Simulation summary

Task: estimate the EAM (force field) result for WCu₄Al₃ [P4/mmm] (remark: doubtful: it relaxed to a cell whose proportions differ from the given one's by over 8%).
Answer: elastic stiffness coefficient c44 57.17 GPa, isotropic Poisson ratio (VRH) 0.367, isotropic aggregate VP 4.495 km/s, speed of sound (shear waves, polycrystal) 2.059 km/s and Debye temperature from elastic wave velocities 284.4 K

Q: What does PET-OMat-S (machine-learned potential) give for Sc₅PtAu₄ [P4/mmm]?
A: The elastic stiffness coefficient c44 is 44.87 GPa, the isotropic Poisson ratio (VRH) is 0.382, the isotropic aggregate VP is 3.708 km/s, the speed of sound (shear waves, polycrystal) is 1.623 km/s and the Debye temperature from elastic wave velocities is 203.0 K.

Task: estimate the DFT (PBEsol) result for BaPdO₃ [P6₃mc].
Answer: elastic stiffness coefficient c44 11.82 GPa and isotropic Poisson ratio (VRH) 0.324

Q: What does PET-MAD-S 1.6 (machine-learned potential) give for TiMo3Ga2C2 [P3m1]?
A: The elastic stiffness coefficient c44 is 110.3 GPa, the isotropic Poisson ratio (VRH) is 0.287, the isotropic aggregate VP is 5.845 km/s, the speed of sound (shear waves, polycrystal) is 3.193 km/s and the Debye temperature from elastic wave velocities is 447.3 K.

Task: estimate the PET-OMat-S (machine-learned potential) result for HfTa₃C₂As₂ [P3m1].
Answer: elastic stiffness coefficient c44 164.7 GPa, isotropic Poisson ratio (VRH) 0.234, isotropic aggregate VP 5.458 km/s, speed of sound (shear waves, polycrystal) 3.216 km/s and Debye temperature from elastic wave velocities 432.9 K

Task: estimate the EAM (force field) result for MgFe₂ [P6₃/mmc].
Answer: elastic stiffness coefficient c44 54.45 GPa, isotropic Poisson ratio (VRH) 0.305, isotropic aggregate VP 6.374 km/s, speed of sound (shear waves, polycrystal) 3.375 km/s and Debye temperature from elastic wave velocities 453.0 K

Task: estimate the PET-OMat-S (machine-learned potential) result for LaZnRhGe₂ [I4̄m2].
Answer: elastic stiffness coefficient c44 49.90 GPa, isotropic Poisson ratio (VRH) 0.306, isotropic aggregate VP 4.437 km/s, speed of sound (shear waves, polycrystal) 2.344 km/s and Debye temperature from elastic wave velocities 291.0 K

Q: What does PET-OMat-S (machine-learned potential) give for MgZn₂WN₄ [I4̄2m]?
A: The elastic stiffness coefficient c44 is 78.02 GPa, the isotropic Poisson ratio (VRH) is 0.302, the isotropic aggregate VP is 5.740 km/s, the speed of sound (shear waves, polycrystal) is 3.055 km/s and the Debye temperature from elastic wave velocities is 434.8 K.